{"formula": "intermetallic Cu6InSn", "sg": "No. 187", "xc": "DFT-PBEsol", "elastic constant C33 [GPa]": 222.2, "elastic constant C44 [GPa]": 54.61, "Poisson's ratio (Hill average)": 0.350, "longitudinal speed of sound in a polycrystal [km/s]": 4.455, "transverse speed of sound in a polycrystal [km/s]": 2.141, "elastic Debye temperature [K]": 299.2}
{"formula": "CrSeBr", "case": "two-dimensional crystal", "xc": "DFT-PBEsol", "largest spin moment on one atom [μB]": 2.901}
{"formula": "MgMn2Te4", "sg": "I41/amd", "case": "neutral Mn-on-Mg antisite, 28-atom cell, from the pure elements", "xc": "DFT-PBEsol", "formation energy [eV]": 1.6}
{"formula": "intermetallic FeCoAl2", "sg": "No. 123", "case": "mercury atom occupying an aluminum lattice site, +2.25% equibiaxial strain parallel to (001), Hg doping level 12.5%", "xc": "DFT-r2SCAN", "remark": "doubtful", "density of states within about 0.4 eV of the Fermi level [states/eV per atom]": 0.548, "spin polarisation near the Fermi level [%]": -39.33, "net spin moment of the cell [μB]": 8.254, "largest spin moment on one atom [μB]": 2.699}
{"formula": "ZnCd4S3Se2", "sg": "No. 8", "xc": "DFT-PBEsol", "electron effective mass [electron masses]": 0.09}
{"formula": "Rb2Ag4S3", "sg": "C2/m", "case": "Br substituting for S (site 3 of 3), 1 in 12", "xc": "DFT-r2SCAN", "calculated gap between filled and empty levels [eV]": 0.000}
{"formula": "orthorhombic SnS", "sg": "No. 62", "xc": "r2SCAN+rVV10", "calculated widest gap near the Fermi level [eV]": 1.149, "calculated gap between filled and empty levels [eV]": 1.149, "experiment": "band gap = 1.1 eV"}
{"formula": "magnesium cadmium zinc selenide Mg2CdZnSe4", "sg": "No. 121", "case": "(100) slab, 14.8 Å thin film", "xc": "DFT-r2SCAN", "surface energy [J/m²]": 1.1}